formula; system; functional; remark; transition-state energy relative to the separately adsorbed reactants [eV]
the reaction Al(CH3)3* + ZrCl4* → Al(CH3)3Cl* + ZrCl3* on Al-terminated D023-ZrAl3(110); -; RPBE//rev-vdW-DF2; -; 1.58
reaction Ni(CH3CH(CH2)CH3)(tmeda)Cl* + H* → Ni(tmeda)Cl* + CH3CH(CH3)CH3* on Al-terminated NiAl(100); tmeda: tetramethylethylenediamine; rev-vdW-DF2; "this method missed its lab check; a lower path, on which other bonds change too, may exist; the barrier may be far too high, as the path may not begin at the reactant's lowest pose; only an estimate, as no saddle converged"; 1.65
HfSi(210) surface step from HfF2* + H* to HfF* + HF* (reaction on the Si-terminated slab, bulk cell b < c < a); -; optB88-vdW//rev-vdW-DF2; the same calculation in rev-vdW-DF2 missed its lab check; 2.67
reaction HF* + O* → OH* + F* on Al/Cu-terminated θ-CuAl2(101); -; r2SCAN+rVV10//rev-vdW-DF2; "the same calculation in rev-vdW-DF2 missed its lab check; the top lies below the separated reactants or products"; -0.11
the reaction Pt(CH2CHCH2)2* + H* → Pt(CH2CHCH2)* + CH3CHCH2* on Pt(111); -; r2SCAN+rVV10//rev-vdW-DF2; "the same calculation in rev-vdW-DF2 missed its lab check; the saddle is only one stage's, and another may be higher; DFT didn't follow the whole path"; 1.16
reaction of adsorbed Ta(CH3O)5(NH2) with adsorbed H to form adsorbed Ta(CH3O)4(NH2) and CH3OH on the N-terminated (10-11) surface of ε-TaN; -; RPBE//rev-vdW-DF2; -; 1.54
reaction H2* + Cl* → HCl* + H* on Al/Cu-terminated η2-CuAl(001) (axes b < c < a); -; r2SCAN+rVV10//rev-vdW-DF2; the same calculation in rev-vdW-DF2 missed its lab check; 1.82
reaction Ni(iPr-amd)* + H* → Ni* + HiPr-amd* on Al-terminated Ni2Al3(10-11); HiPr-amd: N,N'-diisopropylacetamidine, iPr-amd: N,N'-diisopropylacetamidinate; optB88-vdW//rev-vdW-DF2; the same calculation in rev-vdW-DF2 missed its lab check; 1.83
Rh(CH2CHCHCH2)* + O* -> Rh(CH2CHCHCH)* + OH* on Rh (100); -; optB88-vdW//rev-vdW-DF2; the same calculation in rev-vdW-DF2 missed its lab check; 1.32
Ti(CH3)Cl3* + SiCl3* → Ti(CH3)Cl2* + SiCl4* step on the (0001) surface of Ti5Si3 with mixed Si/Ti termination; -; RPBE//rev-vdW-DF2; "the program warned about an electronic state; the path may rise further; only an estimate, as no saddle converged"; 3.30
Al(CH3)3* + RuF5* → Al(CH3)3F* + RuF4* step on the (110) surface of RuAl with mixed Al/Ru termination; -; rev-vdW-DF2; "this method missed its lab check; only an estimate, as no saddle converged"; 0.81
reaction HfCpNCl2* + H* → HfCpNCl* + HCl* on Hf/N-terminated HfN(100); -; optB88-vdW//rev-vdW-DF2; "the same calculation in rev-vdW-DF2 missed its lab check; freeing the products takes more than this barrier; only an estimate, as no saddle converged; a reactant or product has no intact minimum"; 2.15